Computed values

According to WC, Tl$_{2}$Se$_{5}$ (110) (C2/m) (t$_{film}$ = 12.3 Å) (remark: doubtful: it includes the strain energy of another functional's geometry) has a γ$_{surf}$ of 0.21 J/m².
According to DFT (PBEsol), CaTl$_{2}$Br$_{4}$ (100) (C2/m) (t$_{film}$ = 12.2 Å) has an ionization potential of 6.15 eV.